{"compound": "AlN(10-10) passivated with one NH2 group per top-layer Al and one H atom per top-layer N", "system": "reaction N-AlCl2* + NH3 + NH3 → N-AlCl(NH2)* + NH3·HCl (co-reactant's ligand exchange; following N-H* + AlCl3 → N-AlCl2* + HCl; the grafted Al is bonded to one N and two NH2 of the surface), 0.93 nm² cell", "method": "r2SCAN+rVV10", "remark": "not checked against measurements", "joint adsorption energy of both molecules before reaction, negative if bound [eV]": -0.95}
{"compound": "amorphous SiO2 surface with 1.4 free OH/nm²", "system": "etch step (*O)2SiF2 + HF(g) + H2O(g) → (*O)SiF3 + *OH + H2O(g) (HF breaking the Si-O back bond, with H2O as the proton's relay; once the site has reacted with 1 HF), at the Si that starts bonded to F at 1.58, F at 1.58, O at 1.59 and O at 1.60 Å, whose 1.60 Å bond breaks, 1.45 nm² cell", "method": "HSE06-D3(BJ)//r2SCAN+rVV10 with a ωB97M-V cluster correction", "remark": "not checked against measurements; one patch of a glass that a learned potential made; one site of one small amorphous model; the surface is metastable, as it has a lower form", "pre-reaction coadsorption energy of the two molecules (negative values indicate binding) [eV]": -1.10, "E(separated products) − E(separated reactants) [eV]": -0.35, "reaction energy from separated reactants to adsorbed products [eV]": -1.51}
{"compound": "Ge(100)-(2×1):I with one I on each dimer atom", "system": "etch step (*Ge)2(*GeI)GeI + H2O(g) + H2O(g) → (*Ge)2(*GeI)Ge(OH) + HI(g) + H2O(g) (H2O replacing I, with a second H2O as the proton's relay), 1.28 nm² cell", "method": "HSE06-D3(BJ)//r2SCAN+rVV10 with a ωB97M-V cluster correction", "remark": "not checked against measurements", "ΔE_co-ads of the two molecules prior to reaction (negative means binding) [eV]": -0.60, "E_rxn, isolated reactants to isolated products [eV]": 0.84, "reaction energy from the separated reactants to the adsorbed products, before desorption [eV]": 0.25, "total desorption energy of both gaseous products [eV]": 0.59}
{"compound": "β-Si3N4(0001) with 6.0 Cl and 6.0 NH per nm²", "system": "etch step (*N)2(*NH)SiCl + HF(g) + H2O(g) → (*N)2SiClF + *NH2 + H2O(g) (HF breaking the Si-N back bond (to *NH), with H2O as the proton's relay), 1.50 nm² cell", "method": "HSE06-D3(BJ)//r2SCAN+rVV10", "remark": "not checked against measurements", "pre-reaction coadsorption energy of the two molecules (negative values indicate binding) [eV]": -0.67}
{"compound": "GaN(0001) with three OH and one H2O per four top-layer Ga atoms, one on each", "system": "etch step *Ga + *OH + HCl(g) + H2O(g) → *Ga-Cl + H2O(g) + H2O(g) (HCl turning OH into H2O, with H2O as the proton's relay), 1.05 nm² cell", "method": "ωB97M-V//r2SCAN+rVV10", "remark": "not checked against measurements; the polar slab has an unscreened field; the surface is metastable, as it has a lower form", "ΔE_co-ads of the two molecules prior to reaction (negative means binding) [eV]": -0.91, "E_rxn, isolated reactants to isolated products [eV]": -0.61, "best-site net reaction energy including product desorption, relative to the separated reactants [eV]": -0.63, "reaction energy from the separated reactants to the adsorbed products, before desorption [eV]": -0.88, "total desorption energy of both gaseous products [eV]": 0.26}
{"compound": "Si(100)-(2×1), with one Br on each dimer atom", "system": "etch step (*Si)2(*SiBr)SiBr + H2O(g) + H2O(g) → (*Si)2(*SiBr)Si(OH) + HBr(g) + H2O(g) (H2O replacing Br, with a second H2O as the proton's relay), 1.18 nm² cell", "method": "HSE06-D3(BJ)//r2SCAN+rVV10 with a ωB97M-V cluster correction", "remark": "not checked against measurements", "pre-reaction coadsorption energy of the two molecules (negative values indicate binding) [eV]": -0.53, "E(separated products) − E(separated reactants) [eV]": 0.23, "reaction energy from separated reactants to adsorbed products [eV]": -0.41, "total desorption energy of the two gaseous products [eV]": 0.63}
{"compound": "anatase TiO2(101), fluorinated, with 5.2 terminal F and 5.2 bridging F nm⁻²", "system": "etch step *TiF + *O + HF(g) + HF(g) → *TiF-F + *O-H + HF(g), where F is shared with Ti (HF splitting its H-F bond over TiF and O, with a second HF as the proton's relay), at a site with one Ti that starts bonded to O at 1.86, O at 1.93, O at 1.93, O at 1.96, O at 2.00 and F at 1.98 Å, 1.16 nm² cell", "method": "r2SCAN+rVV10", "remark": "not checked against measurements", "pre-reaction coadsorption energy of the two molecules (negative values indicate binding) [eV]": -0.73, "E(separated products) − E(separated reactants) [eV]": 0.39, "reaction energy from separated reactants to adsorbed products [eV]": -0.02, "energy required to desorb the volatile reaction product [eV]": 0.42}
{"compound": "Si0.5Ge0.5(100), with OH on each dimer's Si and H on its Ge, on alternate sides of the row", "system": "etch step (*Ge)2(*GeH)Si(OH) + H2O(g) + H2O(g) → (*Ge)2Si(OH)2 + *GeH2 + H2O(g) (H2O breaking the Si-Ge dimer bond, with a second H2O as the proton's relay), at the Si that starts bonded to O at 1.66, Ge at 2.39, Ge at 2.39 and Ge at 2.46 Å, whose 2.46 Å bond breaks, 1.22 nm² cell", "method": "r2SCAN+rVV10", "remark": "not checked against measurements; one random arrangement of the alloy", "pre-reaction coadsorption energy of the two molecules (negative values indicate binding) [eV]": -1.35, "E(separated products) − E(separated reactants) [eV]": -1.01, "E(separated products) − E(separated reactants) at the best site found [eV]": -1.07, "reaction energy from separated reactants to adsorbed products [eV]": -1.35, "energy required to desorb the volatile reaction product [eV]": 0.34}
{"compound": "bixbyite In2O3(111) after fluorination to 3.4 bridging F atoms per nm²", "system": "etch step *InF2 + *O + HF(g) + H2O(g) → *InF2-F + *O-H + H2O(g) (HF splitting its H-F bond over InF2 and O, with H2O as the proton's relay), 1.78 nm² cell", "method": "RPBE//r2SCAN+rVV10", "remark": "not checked against measurements", "pre-reaction coadsorption energy of the two molecules (negative values indicate binding) [eV]": -0.61, "E(separated products) − E(separated reactants) [eV]": -0.43, "reaction energy from separated reactants to adsorbed products [eV]": -0.78, "energy required to desorb the volatile reaction product [eV]": 0.35}